First-principles data

the reaction AlH(MeCp)* → Al(MeCp)* + H* on Al/Sc-terminated Al3Sc(111) by rev-vdW-DF2 (remark: this method missed its lab check) → E_a from the adsorbed reactant 0.22 eV
gaseous HfCp2Br⁺, cation of: bromobis(cyclopentadienyl)hafnium by ωB97M-V//ωB97X-D3(BJ) → ground-state 2S + 1 value 1
4H-SiC(000-1) that is otherwise covered with H, reaction N2(g) → N2* (addition to dangling bonds; one N atom bonds to each site) at two neighbouring top atoms (bare C and bare C), 0.98 nm² simulation cell by r2SCAN+rVV10 (remark: not checked against measurements) → precursor-state adsorption energy before reaction (negative = bound) -0.12 eV, energy of the product relative to the separated reactants 0.11 eV
HfCp(NMe2)3 adsorbed on bare CoSi2(111), ending in a Si-Co-Si trilayer, molecular adsorption, coverage 0.91 nm⁻² by r2SCAN+rVV10 → d_min(N_ads-Si_surf) 1.88 Å, largest change in Hf–N bond distance upon adsorption 0.287 Å, largest change in Hf–C bond distance upon adsorption 0.169 Å, largest change in C–N bond distance upon adsorption 0.040 Å